hybrid DFT (HSE06) run on rutile GeO2 (space group P42/mnm), F on O's site next to F on O's site finished: magnetic moment (q = +2) = 0 μ_B
DFT (r2SCAN) run on Sc6VO12 (space group R-3), (0001) surface, ending in 3 O over 3 O and 3 Sc finished: surface formation energy = 0.81 J m⁻²
DFT (r2SCAN) run on Ta0.5V0.5B (space group Cmcm), chemically disordered alloy finished: atomic volume = 10.2 Å³ per atom
r²SCAN with HSE06 band edges run on 3C-SiC (space group F-43m), W on C's site (remark: further charges may be stable) finished: zero-phonon line for hole capture in charge state +1 = 1.23 eV, relaxation energy for hole capture in charge state +1 = 0.34 eV, avg. phonon energy (h⁺ capture at q = +1) = 65 meV, ΔE_b (classical, nonradiative hole capture, q = +1) = 0.58 eV, E_em (radiative h⁺ capture, initial charge +1) = 0.89 eV, PL FWHM (300 K, hole capture, initial charge +1) = 0.38 eV
r²SCAN+rVV10 run on Ag2In2Te3S (space group C2), self-trapped electron (remark: no self-trapped carrier was found) finished: self-trapping energy = 0.00 eV
DFT (r2SCAN) run on ScCu4In (1 1 0) surface (space group F-43m), terminated by 2 Cu over ScCu2In finished: work function φ = 4.34 eV
DFT (r2SCAN) run on Zn2Si2As3P (space group C2), neutral Zn vacancy, Zn-rich finished: unrelaxed defect formation energy = 3.10 eV, Δμ_tot = 0.0 μ_B
DFT (r2SCAN) run on La2Mg4RhIr (1 0 0) surface (space group Amm2), terminated by half a layer of Mg over Mg and LaIr finished: work function φ = 3.27 eV